Calculated properties

La₃Au₃SbAs₂H₃ (R3, rhombohedral) was studied in PBEsol+D3(BJ) (remark: doubtful: it includes the strain energy of another functional's geometry), where its heat of formation equals -0.8 eV atom⁻¹.

Rb3LuBr5Cl (P1) was studied in r2SCAN, where its heat of formation equals -2.2 eV atom⁻¹.

Within r2SCAN, ZnFeP₂O₇ (P1, triclinic) is found to have a heat of formation of -2.1 eV atom⁻¹.

GaInF₄ (C2/c, monoclinic) was studied in PBEsol, where its heat of formation equals -2.3 eV atom⁻¹.

Hg₂Ge₂N₃As (C2, monoclinic) was studied in r²SCAN+rVV10, where its heat of formation equals 0.3 eV atom⁻¹.

CsInSe (C2/m, monoclinic) was studied in PET-OMat-S (machine-learned potential) (remark: doubtful: it relaxed to a cell whose proportions differ from the given one's by over 8%), where its heat of formation equals -0.8 eV atom⁻¹.

Ru₄Al₃Ge (Pmmm, orthorhombic) was studied in HSE06, where its heat of formation equals -0.8 eV atom⁻¹.

Within HSE06, Ca2LaNbO6 (I4/m) is found to have a heat of formation of -3.1 eV atom⁻¹.

Within HSE06, ZnIn₃PTe₂Se₂ (P1, triclinic) is found to have a heat of formation of -0.5 eV atom⁻¹.

Within PBEsol, Ni3In2Bi (P6/mmm) is found to have a heat of formation of -0.1 eV atom⁻¹.

MgCd₄Se₃S₂ (C2, monoclinic) was studied in r2SCAN, where its heat of formation equals -0.9 eV atom⁻¹.

RbGe₂N₂I₃ (Pmmn, orthorhombic) was studied in PBEsol, where its heat of formation equals -0.1 eV atom⁻¹.